Calculated properties

## beta-NaFeO2-type magnesium silicon nitride(010) surface, 12.9 Å thick film
PBE0@PBE results
CBM depth below vacuum: 1.77 eV